Calculated properties

- BrCN (space group R3m): SevenNet-0+D3(BJ) (machine-learned potential) mean atomic volume 21.9 A^3/atom
- Fe3IrSc11 (space group Fm-3m): PBE total magnetic moment per atom 0.00 μB/atom
- GaNi2O6Sb (space group R3): PBEsol B0 196 GPa
- Cd5Se4Te2Zn (space group P3m1): PBEsol+D3 calculated energy band gap 0.00 eV
- La2Sc3GaN6 (space group Pm): r2SCAN mean atomic volume 13.4 A^3/atom
- CoPtNi4 (space group C2/m): PBEsol ρ 12.02 g cm⁻³, average nearest-neighbor distance ⟨dNN⟩ 2.461 Å, lattice parameter a 7.925 Å, lattice constant b 3.555 Å, c 5.056 Å, angle β between the conventional lattice vectors a and c 108.5 °
- C2GaHgMn4 (space group P-6m2), spin polarization neglected: r2SCAN electronic DOS in a window of about ±0.2 eV centered on the Fermi energy 1.349 states/eV per atom, energy relative to the FM-initialized state 750.0 meV per Mn atom
- GeTiO3 (space group P4mm), at 8 GPa: AM05 (remark: doubtful) CBM effective mass 0.96 m_e